At the PBEsol level, WNb<sub>3</sub> (P2/m) shows an aggregate shear-wave velocity V<sub>S</sub> of 1.986 km/s and a Debye temperature from elastic wave velocities of 260.9 K.